DFT results

| Crystal | Space group | System | Method | Remark | Formation energy [eV atom⁻¹] | experimental value |
|---|---|---|---|---|---|---|
| TaCu₅ | C2/m, No. 12 | - | PET-OMat-S (machine-learned potential) | - | 0.11 | - |
| Ti₃Ru₂Fe | P4/mmm, No. 123 | - | OFR2 | doubtful: it includes the strain energy of another functional's geometry | -0.65 | - |
| CdZn3Se2Te2 | R3m | - | AM05 | doubtful: it includes the strain energy of another functional's geometry | -0.51 | - |
| Ba3Sc2ZrO9 | P-3m1 | - | PBEsol | - | -3.08 | - |
| Ru₃RhPt₂ | P3m1, No. 156 | - | PBEsol | - | 0.00 | - |
| Re4Fe2PtNi3 | P4mm | - | r²SCAN | - | 0.13 | - |
| NaAg3HfS4 | Ima2 | - | MS0 | doubtful: it includes the strain energy of another functional's geometry | -0.72 | - |
| Pd₄Ir₄Si₃Ge | I4mm, No. 107 | - | PBEsol | - | -0.47 | - |
| PbSn₂ZnTe₄ | P2/m, No. 10 | - | PBEsol | - | -0.24 | - |
| InGa6As7 | R3m | - | r²SCAN | - | -0.43 | - |
| MgAuP | P63/mmc | - | BLYP | - | -0.26 | - |
| Ni₃RhPt₂ | P3m1, No. 156 | - | r²SCAN | - | 0.07 | - |
| Sr₂TiOsO₆ | Fm3̄m, No. 225 | - | SCAN+rVV10 | - | -2.78 | - |
| Mg₂InO₄ | I4/mmm, No. 139 | - | PBEsol | - | -1.49 | - |
| RbYIn₂I₆ | R3, No. 146 | - | PBEsol | - | -1.21 | - |
| Si9C7 | P3m1 | - | r²SCAN+rVV10 | - | 0.51 | - |
| Pb₃Cd₃SeTe₅ | Cm, No. 8 | - | MACE-MPA-0 (machine-learned potential) | - | -0.38 | - |
| cadmium germanium diphosphide | Amm2, No. 38 | - | rev-vdW-DF2 | doubtful: it includes the strain energy of another functional's geometry | 0.03 | CdGeP2 (I-42d): formation enthalpy = -97.2 kJ/mol |
| TiPd6Ge6 | P6/mmm | - | PET-OMat-S (machine-learned potential) | - | -0.32 | - |
| SnSTe | P2/m, No. 10 | - | r²SCAN | doubtful: it includes the strain energy of another functional's geometry | -0.28 | - |
| GeRhF₆ | R3̄, No. 148 | - | BEEF-vdW | doubtful: it includes the strain energy of another functional's geometry | -1.93 | - |
| PbCd₂HgSe₄ | Aem2, No. 39 | - | PET-OMat-S (machine-learned potential) | - | -0.44 | - |
| La₂NiFeSi₄ | Amm2, No. 38 | - | N12 | - | -0.90 | - |
| MnNi6Zn | P4/mmm | - | LDA | - | -0.09 | - |
| Sc₃Ga | I4/mmm, No. 139 | - | rMS-RPBEl | - | -0.27 | - |
| Lu₂Pb₂O₇ | Fd3̄m, No. 227 | - | r²SCAN | - | -2.30 | - |
| Ga3AlNSb3 | R3m | - | PBEsol | - | 0.06 | - |
| Nb₂NiAl₃ | P6₃/mmc, No. 194 | - | r²SCAN | - | -0.59 | - |
| V₂SnO₆ | P3̄1m, No. 162 | FM | LDA | doubtful: it includes the strain energy of another functional's geometry | -2.50 | - |
| HgN4H8Cl2 | C2/m | - | r²SCAN | - | -0.30 | - |
| hafnium monosilicide | F4̄3m, No. 216 | - | RPA@r²SCAN | - | 0.59 | HfSi (Pnma): formation enthalpy = -142.26 kJ/mol |
| Co6NiPd | Pm | Pm order with 56% unlike pairs | r²SCAN | - | 0.02 | - |